Computed values

ZrLuN2 [Pmma] by GGA-PBEsol => ρ_calc 9.92 g cm⁻³, E_hull (compound itself excluded from the hull) 24 meV atom⁻¹, total DOS at the Fermi energy 0.21 per eV per atom
Cu2Mg2Ca3As4 [P-3m1] by HSE => calculated smallest direct band-gap energy Eg,dir 1.46 eV, calculated Eg (with SOC) 0.87 eV